DFT results

With HSE, we obtain for the (10-10) surface of trigonal At3CsK2 (P-3m1) (4.5 Å film) a computed band gap of 3.31 eV.

Calculations on a neutral N-on-Zn antisite in V2ZnN (P63/mmc) (32-atom cell, from the pure elements) with WC (remark: doubtful: it includes the strain energy of another functional's geometry) yield a formation enthalpy of 1.05 eV.

Calculations on Rh3Cu3Ni2 (Amm2) with r²SCAN yield a density of states N(E) averaged over approximately E_F ± 0.4 eV of 1.067 states/eV per atom, a spin polarisation in the vicinity of the Fermi level of -42.06 % and a maximum atom-resolved spin moment of 0.819 μB.

With HSE, we obtain for a substitutional P impurity at the Cd site (P_Cd) in ilmenite cadmium metastannate (1 in 8) (remark: doubtful: it includes the strain energy of another functional's geometry) a substitutional energy of 1.85 eV.

Calculations on the (101) surface of tetragonal InSe4Y8 (I4/m) (11.3 Å film) with HISS yield a computed band gap of 0.00 eV.

Calculations on Sb substituting for Hg (site 1 of 5) in Mg2Hg5Te7 (Cm) (1 in 15) with r²SCAN yield a lattice constant a of 8.027 Å, a lattice parameter b of 4.638 Å, a unit cell dimension c of 26.68 Å, a mean dopant-site bond length (CN = 4) of 3.029 Å and a per-atom volume change ΔV/V_0 of 0.965 %.

With r²SCAN, we obtain for a neutral Ca vacancy in Ca2RhIn3 (P63/mmc) (36-atom cell) an average outward displacement of the defect's nearest neighbors of -0.026 Å and a greatest distance moved by any host atom of 0.176 Å.

With SevenNet-l3i5 (machine-learned potential), we obtain for tetragonal AuBaCoP (P4/nmm) a ΔH_f of -0.65 eV per atom.

With MACE-MPA-0+D3(BJ) (machine-learned potential), we obtain for Cu substituting for Ti in baddeleyite-type TiO2 (P21/c) (1 in 8) a substitutional energy of 9.16 eV.

Calculations on the (100) surface of LaAg2SnGe (I4mm) (6.6 Å film) with GGA-PBEsol yield an E_surf of 1.18 J m⁻².

With HSE, we obtain for a neutral Zn-site vacancy (v_Zn) (4-fold site) in rhombohedral O4V2Zn (R3m) (28-atom cell, from the pure elements) (remark: doubtful: it includes the strain energy of another functional's geometry) a formation enthalpy of 2.54 eV.

Calculations on a substitutional Fe impurity at the Mg site (Fe_Mg) in cubic MgSSc3 (Pm-3m) (1 in 8) with GGA-PBEsol yield a substitutional energy of 1.64 eV.

With HSE, we obtain for a substitutional vanadium impurity at the Al site in aluminum antimonide (AlSb) (1 in 16) a substitutional energy of 0.80 eV.

Calculations on an isolated sheet of monoclinic AsSe2 (C2) (2 layers) with r2SCAN+D3(BJ) (remark: doubtful) yield an average electron effective mass of 1.69 m0.

Calculations on the (0001) surface of hexagonal close-packed tin (10.6 Å film) with GGA-PBEsol yield a density of states N(E) averaged over approximately E_F ± 0.2 eV of 0.604 states/eV per atom.

With r²SCAN, we obtain for tetragonal BrCl6Cs2Cu (I4/mmm) (remark: doubtful) a hole effective mass (harmonic mean over directions) of 0.686 m0.